First-principles data

[DFT (PBEsol)] Sn2Ge2S4Te3Se, freestanding sheet (remark: doubtful: it includes the strain energy of another functional's geometry): alloy formation energy referenced to the corresponding SnGeS2Se2 and SnGeS2Te2 sheets = 3.330 meV atom⁻¹